First-principles data

r²SCAN predicts that La3Rh3Sb2Sn [Amm2, no. 38] (remark: doubtful: it includes the strain energy of another functional's geometry) has an E_mix (ref. LaRhSn and LaRhSb, both P-62m) of -25.11 meV per atom.